Calculated properties

harmonic transition-state theory on RPBE//rev-vdW-DF2 gives CH3OH* + Cl* -> CH3O* + HCl* on Rh (111) (remark: only an estimate, as no saddle converged) a log10 of the forward rate constant in s⁻¹ (200 °C, per site at unit coverages) of -1.4, a log10 of the forward rate constant in s⁻¹ (300 °C, per site at unit coverages) of 1.2, a log10 of the forward rate constant in s⁻¹ (400 °C, per site at unit coverages) of 3.0 and a log10 of the backward rate constant in s⁻¹ (300 °C, per site at unit coverages) of 10.7. harmonic transition-state theory on r2SCAN+rVV10//rev-vdW-DF2 predicts that the reaction Ru(dmbd)(CO)3* + O* → Ru(CO)3* + CH3C(CH2)C(CH2)(CH3)O* on Ru(0001) precovered with 7.5 O per nm² (1.59 nm² cell, dmbd: 2,3-dimethylbutadiene) (remark: the same calculation in rev-vdW-DF2 missed its lab check on clean surfaces' barriers; an adsorbed state may be short-lived; the barrier may be too high, as the path starts above the reactants' lowest state; only an estimate, as no saddle converged; may be too fast, as any rise to the separated fragments isn't counted) has a log10 of the forward rate constant in s⁻¹ (200 °C, per site at unit coverages) of -15.0, a log10 of the forward rate constant in s⁻¹ (300 °C, per site at unit coverages) of -10.0 and a log10 of the forward rate constant in s⁻¹ (400 °C, per site at unit coverages) of -6.5. harmonic transition-state theory on r2SCAN+rVV10//rev-vdW-DF2 gives the elementary step SiH4* + * → SiH3* + H* on Mo(110) (remark: the same calculation in rev-vdW-DF2 missed its lab check on barriers; it probably has a faster way to split; no saddle was found on the path) a log10 of the forward rate constant in s⁻¹ (200 °C) of 13.0, a log10 of the forward rate constant in s⁻¹ (300 °C) of 13.1, a log10 of the forward rate constant in s⁻¹ (400 °C) of 13.1, a log10 of the backward rate constant in s⁻¹ (300 °C, per site at unit coverages) of 9.3 and a log10 of the reaction probability per collision from the gas (300 °C) of 0.0. harmonic transition-state theory on rev-vdW-DF2 gives (CH3)3CN* dissociation to CH3C(CH2)(CH3)N* + H* over Si-precovered, Si-terminated tetragonal MoSi2(112) (16.9 adatoms/nm²) (simulation cell of 1.24 nm² in the surface plane) (remark: this method missed its lab check on clean surfaces' barriers; the surface itself rearranges; the layer rearranges into a lower form than its reference; the layer has a lower arrangement that the search missed; counts from the reactant's rearranged layer) a log10 of the forward rate constant in s⁻¹ (200 °C) of -7.7, a log10 of the forward rate constant in s⁻¹ (300 °C) of -4.2, a log10 of the forward rate constant in s⁻¹ (400 °C) of -1.7 and a log10 of the backward rate constant in s⁻¹ (300 °C, per site at unit coverages) of -9.8.